* TaNiSi (space group C2/m): SevenNet-0 (machine-learned potential) frequency of the lowest Γ-point optical mode (negative values denote imaginary frequencies) 81.42 cm⁻¹
* Cu2MnSiSe4 (space group I-42m), biaxially strained by +1.6% in the (001) plane: GGA-PBEsol frequency of the lowest Γ-point optical mode (negative values denote imaginary frequencies) 50.10 cm⁻¹
* La3BiO6 (space group R-3): r²SCAN cell volume per atom 18 A^3/atom
* Ti3C2Ge MAX phase: GGA-PBEsol electronic density of states near the Fermi level (within about 0.4 eV) 0.309 states/eV per atom
* Fr2GeCl4 (space group I4/mmm): r2SCAN+SOC hole effective mass mh* harmonically averaged over directions 0.240 m_0
* manganese aluminum germanide (space group I4mm), in the unit cell of MnAlSi: LDA (remark: without LO-TO splitting) top zone-centre optical mode 437 cm⁻¹
* Hg2SiS4 (space group I-4): GGA-PBEsol direction-averaged optical dielectric constant 7.767, static refractive index n(0) averaged over directions 2.787
* Mn3ZnS2Te2 (space group Pm), sheared by +1.2% between the [001] and [010] axes: HLE16 magnetic moment 0.0 Bohr magnetons per atom